Computed values

compound	case	theory	remark	result
InP (F-43m) with Sn replacing 1.56% of the In atoms (3.1×10²⁰ cm⁻³)	periodic array of neutral dopants, at the undoped r2SCAN+rVV10 lattice, no spin-orbit coupling	TASK on r²SCAN geometries	not checked against measurements; its carriers are neither clearly free nor bound; the conduction band edge is ill-defined	dopant-induced energy shift of the lowest level arising from conduction-band-edge splitting in the majority-spin channel -0.125 eV; fraction of the majority-spin conduction-band-edge spectral weight in the lowest of its split levels 76 %; 2nd-lowest majority-spin CBM sublevel shift (doped minus undoped) 0.230 eV; spectral weight of the second-lowest level into which the conduction band edge splits (majority spin) 22 %
3C-SiC (space group F-43m) with 0.926% of the C atoms replaced by P (4.5×10²⁰ cm⁻³)	periodic array of neutral dopants, at the undoped r2SCAN lattice, no spin-orbit coupling	DFT (r2SCAN)	not checked against measurements	dopant-induced shift of the lowest CBM sublevel -0.103 eV; spectral weight of the lowest CBM-derived level 33 %; doping-induced shift of the second-lowest level of the split conduction band edge -0.010 eV; spectral weight of the second-lowest CBM-derived level 67 %